Simulation summary

According to r2SCAN, MnAu8In2 (Immm) has an elastic shear modulus of 19.2 GPa, a Young's modulus E of 54.7 GPa, a Poisson's ratio ν of 0.42, a crystallographic density Dx of 14.9 g/cc, a bulk modulus of 118 GPa and an AU of 0.77.

According to r2SCAN, YPd2Si (Pnma) has a bulk modulus of 136 GPa.

At the r2SCAN+rVV10 shifted to the HSE06 gap level, ScOCl (Pmmn) shows an a-axis refractive index at 589 nm of 1.94, a refractive index nb at 589 nm of 1.83 and a nc(589 nm) of 1.87.

According to r2SCAN, NbWMo2 (Fm-3m) has a dip position in the reflection spectrum of 550 nm and a reflectance at the dip minimum of 53 %.